First-principles data

When AlH(CH<sub>3</sub>CH(CH<sub>3</sub>)O) adsorbate on the Al-terminated (110) surface of Al<sub>3</sub>Ti is calculated with r2SCAN+rVV10//rev-vdW-DF2 (remark: the same calculation in rev-vdW-DF2 missed its lab check), the formation energy ΔE<sub>f</sub> with respect to solid aluminum and gaseous CH<sub>4</sub>, H<sub>2</sub>O and H<sub>2</sub> is 0.15 eV.
We ran TASK on r2SCAN+rVV10 geometries on a shorted capacitor of polar (Pca21) Hf0.5Zr0.5O2 (001) on W(110) and under Mo(110) (8 cation planes thick, ordered alloy, bcc W and bcc Mo strained to fit the film, abrupt single-domain model, polarization counted from cubic fluorite, at the bottom electrode) (remark: the same calculation in r2SCAN+rVV10 missed its lab check; sensitive to the k-mesh; includes any change in the interface's bonding) and found that its ferroelectric modulation of the electron barrier height (polarisation away from minus towards the electrode) is -0.37 eV.
We ran ωB97M-V//PBE0-D3(BJ) on the gas-phase reaction Rh(allyl)3 + H2 → Rh(allyl)2H + propene (remark: not checked against measurements) and found that its ΔrH(298 K) is 8.6 kJ mol⁻¹, its reaction Gibbs energy, Δ<sub>r</sub>G, at T = 298 K and p = 1 bar is -13 kJ mol⁻¹, its reaction Gibbs energy, Δ<sub>r</sub>G, at T = 500 K and p = 1 bar is -27 kJ mol⁻¹ and its reaction Gibbs energy, Δ<sub>r</sub>G, at T = 700 K and p = 1 bar is -39 kJ mol⁻¹.
When substitutional Mg at a site 4.6 Å below the Mo(100) surface is calculated with rev-vdW-DF2 (remark: run without spin, though it may be magnetic), the signed vertical distance of Mg above the clean slab's top atoms is -4.59 Å, the Mg displacement from the ideal lattice site is 0.00 Å, the Mg–Mo NN distance is 2.77 Å, the Mg Bader charge is 1.47 e and the largest atomic displacement in the host lattice is 0.07 Å.
We ran optB88-vdW//rev-vdW-DF2 on the step in which adsorbed C<sub>2</sub>H<sub>5</sub> and adsorbed O react to give adsorbed CH<sub>3</sub>CH and adsorbed OH on Ir(211) (remark: the same calculation in rev-vdW-DF2 missed its lab check) and found that its reaction barrier referenced to the separately adsorbed reactants is 1.51 eV.
When the Fe-H pair (Fe<sub>i</sub>–H<sub>i</sub>) in diamond cubic Si (charge +2, spin 3/2, about Cs symmetry, nucleus: Si with 4 Si at 2.34 to 2.36 Å, 4.79 Å from the atom with the most spin, mean of 2 alike) is calculated with DD-PBE0 on HSE06 geometries (remark: the isotropic part lacks core polarization), the isotropic ²⁹Si hyperfine parameter A<sub>iso</sub> is -1.22 MHz and the ²⁹Si anisotropic hyperfine parameter b (with A∥ = a + 2b) is -1.13 MHz.
When gaseous ZrI (name: zirconium monoiodide) is calculated with r2SCAN-D4//ωB97X-D3(BJ) (remark: a ground state's spin is unsure), the vertical ionization energy is 6.58 eV.
When a Hf atom (bonded to 4 Cl, and to 2 O of the surface) of intact adsorbed HfCl4 on clean m-ZrO<sub>2</sub>(-111) (adsorption density 0.75 nm⁻²) is calculated with HSE06 ΔSCF on r2SCAN+rVV10 geometries (remark: not checked against measurements; partly dissociated, with a bond stretched by over 18%; less sure for a transition metal in a compound), the ΔBE(Hf 4f7/2) vs. gas-phase HfCl<sub>4</sub> (reference Hf bonded to 4 Cl) is -2.13 eV.